PBEsol gives CoPtCu$_6$ in P$\bar{6}$m2 an elastic constant C13 of 119.2 GPa, an elastic constant C33 of 312.8 GPa, an elastic constant C44 of 48.73 GPa, a largest spin moment on one atom of 1.485 μB, a Poisson's ratio (Hill average) of 0.364 and a longitudinal speed of sound in a polycrystal of 4.832 km/s.

r2SCAN predicts that CoNi$_3$ in P4/nmm has an elastic constant C13 of 168.8 GPa, an elastic constant C33 of 310.9 GPa, an elastic constant C44 of 147.5 GPa, a largest spin moment on one atom of 1.941 μB, a Poisson's ratio (Hill average) of 0.286 and a longitudinal speed of sound in a polycrystal of 6.274 km/s. Measurements on CoNi3 (Fm-3m) find an ordered moment of 1.9 μB (for Co, neutron diffraction).

BLYP predicts that ordered Mg$_{0.25}$Zn$_{0.75}$Se in P$\bar{4}$m2 has an elastic constant C13 of 47.63 GPa, an elastic constant C33 of 76.28 GPa, an elastic constant C44 of 34.53 GPa, a Poisson's ratio (Hill average) of 0.311, a longitudinal speed of sound in a polycrystal of 4.479 km/s and a transverse speed of sound in a polycrystal of 2.345 km/s.

vdW-DF3-opt1 predicts that AgPbSeF in P4/nmm has an elastic constant C13 of 53.51 GPa, an elastic constant C33 of 72.03 GPa, an elastic constant C44 of 28.97 GPa, a Poisson's ratio (Hill average) of 0.335, a longitudinal speed of sound in a polycrystal of 3.368 km/s and a transverse speed of sound in a polycrystal of 1.678 km/s.

PBEsol gives ZrSe in P6$_3$/mmc an elastic constant C13 of 94.19 GPa, an elastic constant C33 of 264.7 GPa, an elastic constant C44 of 146.8 GPa, a Poisson's ratio (Hill average) of 0.243, a longitudinal speed of sound in a polycrystal of 5.710 km/s and a transverse speed of sound in a polycrystal of 3.325 km/s.

PBEsol predicts that Ca$_4$BiS$_2$Cl in I4/mmm has an elastic constant C13 of 17.38 GPa, an elastic constant C33 of 96.23 GPa, an elastic constant C44 of 22.28 GPa, a Poisson's ratio (Hill average) of 0.236, a longitudinal speed of sound in a polycrystal of 4.733 km/s and a transverse speed of sound in a polycrystal of 2.783 km/s.

LDA predicts that Rb$_2$InH$_5$ in P4/mmm has an elastic constant C13 of 12.07 GPa, an elastic constant C33 of 63.97 GPa, an elastic constant C44 of 16.02 GPa, a Poisson's ratio (Hill average) of 0.228, a longitudinal speed of sound in a polycrystal of 3.315 km/s and a transverse speed of sound in a polycrystal of 1.969 km/s.

HSE06+D3 predicts that COSe in R3m (with the lattice vectors of COS) has an elastic constant C13 of 2.37 GPa, an elastic constant C33 of 43.34 GPa, an elastic constant C44 of 2.32 GPa and a Poisson's ratio (Hill average) of 0.286.

PBEsol gives Nb$_2$Ir$_2$GaBi in I$\bar{4}$2d an elastic constant C13 of 139.9 GPa, an elastic constant C33 of 253.6 GPa, an elastic constant C44 of 71.08 GPa, a Poisson's ratio (Hill average) of 0.337, a longitudinal speed of sound in a polycrystal of 4.665 km/s and a transverse speed of sound in a polycrystal of 2.315 km/s.